* In4Ni2MgCa (space group #38): r2SCAN resistivity times mean free path along worst axis 20.0 ×10⁻¹⁶ Ω m²
* Au2Pd8Rh (space group #12): r2SCAN resistivity times mean free path along worst axis 12.1 ×10⁻¹⁶ Ω m², spin polarisation of current 46 %
* Zn2Rh7Y3 (space group #166): r2SCAN resistivity times mean free path along worst axis 33.7 ×10⁻¹⁶ Ω m²
* Fe3Ta7B8 (space group #191): r2SCAN resistivity times mean free path along worst axis 31.2 ×10⁻¹⁶ Ω m², spin polarisation of current -5 %